crystal	space group	method	lattice constant a [Å]	lattice constant c [Å]	density [g/cm³]	mean distance to the nearest neighbour [Å]
hexagonal NiTa5	P6_3/mmc	GGA-PBEsol	5.321	8.280	15.76	2.720